DFT results

crystal, system, theory, remark, ω_harm [cm⁻¹]
clean (0001) surface of ruthenium, "band of the up-and-down vibration of H bonded to three Ru (one mode per cell) at the reacting site before the step Et* + H* → C2H6 (earlier: C2H6 dissociates at a bond to H), 1.0 nm² cell", rev-vdW-DF2, such values missed their lab check in r2SCAN+rVV10, 1150
α-cristobalite SiO2(101) with 4.9 single silanols per nm², "band of the Si-O stretch of OH bonded to Ga and Si (mixed with the motion of the slab's own bonds; one mode per cell) at the reacting site after the step O-H* + GaMe3 → O-GaMe2* + CH4, 1.6 nm² cell", rev-vdW-DF2, such values missed their lab check in r2SCAN+rVV10; the product may have lower forms, 833